{"formula": "Ca on Ga's site with added H near the interface of Al2O3 on GaN(0001)", "case": "3.3 Å deep in GaN, interface 1, Ga-face (0001) GaN/Al2O3", "xc": "HSE06", "remark": "one site in one model; not checked against measurements", "binding energy (positive if bound) relative to interstitial H 5.1 Å into the GaN (Fermi level at the VBM of GaN) [eV]": 0.75}